First-principles data

* tetragonal MgTi2Cr (P4/mmm, No. 123): N12 bulk modulus B 89 GPa
* Sc3Co2Ga (P4/mmm), -1.2% uniaxial strain along [001]: LDA near-Fermi-level density of states (DOS, window half-width ≈ 0.2 eV) 0.622 states/eV per atom, DOS spin polarization near EF 11.53 %, largest local magnetic moment (spin contribution) 0.351 Bohr magnetons
* tetragonal InGaAlBP4 (I-4, No. 82): PET-OMAD-S (machine-learned potential) heat of formation -0.28 eV per atom
* kawazulite (Bi2Te2Se), shear strain of +3.6% between the [11-20] and [1-100] directions: DD-r2SCANH calculated band gap 0.64 eV [experiment: unstrained Bi2Te2Se (R-3m): band gap 0.3 eV]
* ScAgAlSn (Pmmm): PET-OMat-S (machine-learned potential) G_VRH 38.16 GPa, Young's modulus (Voigt–Reuss–Hill average) 97.97 GPa, ν (Hill average) 0.284, longitudinal sound speed in the polycrystalline material 4.490 km s⁻¹, S-wave velocity of the polycrystalline material 2.468 km s⁻¹, ΘD (elastic) 302.9 K
* monoclinic LuTaS4 (C2/c, No. 15), +1.5% uniaxial strain parallel to [001]: r²SCAN frequency of the lowest Γ-point optical mode (negative values denote imaginary frequencies) 69.75 cm⁻¹
* cubic AlNbO4 (F-43m, No. 216): MACE-MPA-0 (machine-learned potential) longitudinal sound speed in the polycrystalline material 7.066 km s⁻¹, S-wave velocity of the polycrystalline material 2.880 km s⁻¹, ΘD (elastic) 334.7 K
* orthorhombic Ba4Li3AgAs4 (Imm2, No. 44): r²SCAN (remark: doubtful) ε(0) 22.0